DFT results

amorphous In-Ga-Zn oxide (In:Ga:Zn = 3:2:1), Ga atom (bonded to 4 O and 1 H; to 4 O without the defect; 1.92 Å from the defect) at interstitial H (charge -1; as H on metal; nearest metals Ga at 1.7 Å, Ga at 1.9 Å, Ga at 2.8 Å, Ga at 2.9 Å and In at 3.3 Å) / DFT-r2SCAN (remark: not checked against measurements; a learned potential made the glass; usually not the lowest form at this charge; without the cell's charged background, about 0.2 eV higher per unit of positive charge; with the core hole its sign may differ) / initial-state contribution to the Ga 1s binding energy shift from the average over Ga atoms in the defect-free film: 0.03 eV / defect-induced initial-state shift in the Ga 1s binding energy of the same atom: 0.07 eV
amorphous In-Ga oxide (In:Ga = 1:5), Ga atom (bonded to 4 O; 3.91 Å from the defect) (the higher in shift of 2 such) at an O vacancy (charge +2; the missing O was bonded to 3 Ga; nearest metals Ga at 1.9 Å, Ga at 1.9 Å, Ga at 2.0 Å, Ga at 3.5 Å and Ga at 3.6 Å) / DFT-r2SCAN (remark: not checked against measurements; a learned potential made the glass; without the cell's charged background, about 0.2 eV higher per unit of positive charge; with the core hole its sign may differ) / initial-state contribution to the Ga 1s binding energy shift from the average over Ga atoms in the defect-free film: 0.43 eV / defect-induced initial-state shift in the Ga 1s binding energy of the same atom: 0.36 eV
amorphous form of Ga2O3, Ga atom (bonded to 4 O; to 5 O without the defect; 2.36 Å from the defect) at an O vacancy (charge +2; the missing O was bonded to 3 Ga; nearest metals Ga at 2.4 Å, Ga at 2.5 Å, Ga at 2.7 Å, Ga at 3.1 Å and Ga at 3.7 Å) / DFT-r2SCAN (remark: not checked against measurements; a learned potential made the glass; includes a lasting rearrangement of the glass; without the cell's charged background, about 0.2 eV higher per unit of positive charge; with the core hole its sign may differ) / initial-state contribution to the Ga 1s binding energy shift from the average over Ga atoms in the defect-free film: 0.64 eV / defect-induced initial-state shift in the Ga 1s binding energy of the same atom: 0.52 eV
a-InGaZnO (In:Ga:Zn = 1:4:1), Ga atom (bonded to 4 O; 3.55 Å from the defect) at an O vacancy holding two H (charge +2; as one H on metal and a hydroxyl; the missing O was bonded to 1 In, 1 Ga and 2 Zn; nearest metals Zn at 1.9 Å, Zn at 2.0 Å, Ga at 2.2 Å, In at 2.4 Å and Ga at 3.5 Å) / DFT-r2SCAN (remark: not checked against measurements; a learned potential made the glass; the structure isn't a minimum in HSE06; without the cell's charged background, about 0.2 eV higher per unit of positive charge; with the core hole its sign may differ) / initial-state contribution to the Ga 1s binding energy shift from the average over Ga atoms in the defect-free film: 0.10 eV / defect-induced initial-state shift in the Ga 1s binding energy of the same atom: 0.14 eV
amorphous Ga-Zn oxide (Ga:Zn = 5:1), Ga atom (bonded to 4 O; 3.74 Å from the defect) at an O vacancy (charge 0; the missing O was bonded to 3 Ga and 1 Zn; nearest metals Ga at 1.4 Å, Ga at 1.8 Å, Zn at 2.6 Å, Ga at 2.8 Å and Ga at 3.5 Å) / DFT-r2SCAN (remark: not checked against measurements; a learned potential made the glass; includes a lasting rearrangement of the glass; with the core hole its sign may differ) / initial-state contribution to the Ga 1s binding energy shift from the average over Ga atoms in the defect-free film: 0.18 eV / defect-induced initial-state shift in the Ga 1s binding energy of the same atom: 0.02 eV
amorphous GaZnO_x (Ga/Zn = 2/1), Ga atom (with a share of the trapped electrons; neighbours O at 1.92, 2.02 and 2.03 Å; nearest metal Zn at 2.49 Å; 3.87 Å from the defect) at an O vacancy holding one H (charge -1; as H on metal; the missing O was bonded to 2 Ga and 1 Zn; nearest metals Ga at 1.7 Å, Zn at 2.0 Å, Ga at 2.5 Å, Zn at 3.0 Å and Ga at 3.1 Å) / DFT-r2SCAN (remark: not checked against measurements; a learned potential made the glass; metals trap two of the electrons; without the cell's charged background, about 0.2 eV higher per unit of positive charge; with the core hole its sign may differ) / initial-state contribution to the Ga 1s binding energy shift from the average over Ga atoms in the defect-free film: -0.21 eV / defect-induced initial-state shift in the Ga 1s binding energy of the same atom: -0.02 eV